compound & symmetry & case & theory & remark & result \\
\hline
Y$_4$N$_2$S$_3$ & Pnnm & S self-interstitial & DFT-HSE06 & further charges may be stable & charge-state transition level (0/2-) referenced to the VBM 1.42 eV; charge-state transition level (0/2-) under the CBM 0.71 eV \\
Mo$_2$Se$_3$S & P3m1 & S-site F & r2SCAN+rVV10 with HSE06 band edges & - & charge-state transition level (1+/0) referenced to the VBM 0.52 eV; donor ionization energy (1+/0) 0.70 eV \\
rocksalt SrTe & Fm$\bar{3}$m & H interstitial & DFT-HSE06 & - & charge-state transition level (1+/1-) referenced to the VBM 1.28 eV; charge-state transition level (1+/1-) under the CBM 1.17 eV \\
Al$_4$GaP$_5$ & Imm2 & P-on-Ga antisite & DD-RSH-CAM & - & charge-state transition level (2+/1+) referenced to the VBM 1.41 eV; charge-state transition level (2+/1+) under the CBM 1.04 eV; charge-state transition level (1+/0) referenced to the VBM 1.57 eV; donor ionization energy (1+/0) 0.88 eV; acceptor ionization energy (0/1-) 2.43 eV; charge-state transition level (0/1-) under the CBM 0.02 eV \\
TiGa$_4$O$_8$ & C2/m & Ga-site Ni, lattice site 4i, frac. coords [0.24, 0, 0.64] & r2SCAN with HSE06 band edges & further charges may be stable & charge-state transition level (1+/0) referenced to the VBM 1.71 eV; donor ionization energy (1+/0) 2.55 eV; acceptor ionization energy (0/1-) 2.04 eV; charge-state transition level (0/1-) under the CBM 2.22 eV \\
ZnSiAsP & I2$_1$2$_1$2$_1$ & H interstitial & r2SCAN with HSE06 band edges & - & charge-state transition level (1+/1-) referenced to the VBM 1.09 eV; charge-state transition level (1+/1-) under the CBM 0.72 eV \\
θ-Al$_2$O$_3$ & C2/m & complex of a H interstitial and a H interstitial & DFT-HSE06 & - & charge-state transition level (2+/0) referenced to the VBM 3.45 eV; charge-state transition level (2+/0) under the CBM 3.12 eV; charge-state transition level (0/2-) referenced to the VBM 5.07 eV; charge-state transition level (0/2-) under the CBM 1.50 eV \\
c-Zr$_3$N$_4$ & - & Zr-site Sc & DFT-HSE06 & - & acceptor ionization energy (0/1-) 0.00 eV; charge-state transition level (0/1-) under the CBM 1.56 eV \\